Computed values

crystal; space group; system; method; result
H4PF; P63mc; Se_F defect, 1 in 6; DFT-PBEsol; "calculated largest gap near E_F 4.028 eV; calculated gap between the highest occupied and lowest unoccupied levels 0.000 eV"
Sc2GaN3(001) surface; I4/mmm; 19.7 Å film; DFT (LDA); EA 3.71 eV
NiAg3(110) surface; P4/mmm; 6.0 Å film; DFT-PBE; WF 4.52 eV
LuCu5; F-43m; -; PW91; density of states N(E) averaged over approximately E_F ± 0.4 eV 0.488 states/eV per atom